| compound | symmetry | method | magnetization M [μB per atom] |
|---|---|---|---|
| Sn3LiNa2N3 | Cmc21 | r²SCAN+rVV10 | 0.0 |